First-principles data

1. sodium copper platinum oxide (Na6CuPt2O6) (space group No. 71): r2SCAN theoretical band gap 0.92 eV